We ran ωB97X-D3(BJ) on gaseous TiCl4(AsH3) (name: (arsine)tetrachlorotitanium) and found that its Hirshfeld charge on the Ti atom is 0.34 e, its Hirshfeld charge on each Cl atom is -0.14 e and its Hirshfeld charge on the arsine ligand is 0.23 e. We ran r2SCAN+rVV10 on a Hf atom (in Cl3Hf; bonded to 3 Cl, and to 2 O of the surface) of the adsorbed product of the step HfCl4 → HfCl3* + Cl* on bare β-Ga2O3(010) (coverage 0.73 per nm²) (remark: the surface is metastable, as it has a lower form; the product may have lower forms) and found that its shortest bond length Hf-Cl is 2.31 Å, its longest bond length Hf-Cl is 2.62 Å, its shortest bond length Hf-O (to the surface) is 1.87 Å, its longest bond length Hf-O (to the surface) is 2.02 Å and its height above the adsorbate-free surface's top heavy atom is 1.6 Å. When the gas-phase dissociative ionization e⁻ + ZrMeF2 → ZrF2 + CH3⁺ + 2 e⁻ is calculated with PBE0-D3(BJ)//ωB97X-D3(BJ) (remark: not checked against measurements; a ground state's spin is unsure), the thermochemical threshold energy at 0 K is 13.14 eV. When InP (F-43m) at a substitutional Se doping level of 6.1×10²⁰ cm⁻³ (P-site dopant fraction x = 3.12%) (periodic dopant array, charge state q = 0, cell fixed to the undoped r2SCAN+rVV10 lattice, no SOC) is calculated with r2SCAN meta-GGA (remark: not checked against measurements; the sampled k-points may miss some valleys), the Fermi level above the conduction band edge (undoped host with as many electrons in jellium) is 0.919 eV. We ran r2SCAN meta-GGA on a Si dangling bond (backed by three Si, a centre of the Pb family) near the interface of Si(110)/SiO2 system (d_int = 0.8 Å (in Si, from interface #2)) (remark: one site in one model; shallow levels aren't counted) and found that its stable charge across the gap of Si is 0.00 e. When SiBr3/Mo(321) is calculated with rev-vdW-DF2 (remark: some starts fell apart, so it may be short-lived), the shortest bond from adsorbate Br to surface Mo is 2.68 Å and the longest Br-Si bond length within the adsorbate is 2.57 Å. We ran r2SCAN meta-GGA on an O atom (bonded to 2 In and 1 Zn; 2.62 Å from the defect) at interstitial H (charge +1; as a hydroxyl; nearest metals In at 2.6 Å, In at 2.6 Å, Ga at 2.8 Å, Zn at 3.4 Å and In at 3.5 Å) in low-density amorphous structure of InGaZnO4 at 4.75 grams per cubic centimetre (remark: such values missed their lab check; a learned potential made the glass) and found that its quadrupole coupling C_Q of ¹⁷O is 3.30 MHz and its field-gradient asymmetry η is 0.66. We ran ωB97M-V//ωB97X-D3(BJ) on the reactant complex of the gas-phase reaction Hf(N(CH3)2)3Cp + Si(OH)(NH2)3 → Hf(OSi(NH2)3)(N(CH3)2)3 + CpH (singlet; second reactant: a molecular model of a silanol on nitride; surface modeled: silicon nitride) (remark: not checked against measurements) and found that its enthalpy at 298 K relative to the separated reactants is -39.3 kJ/mol.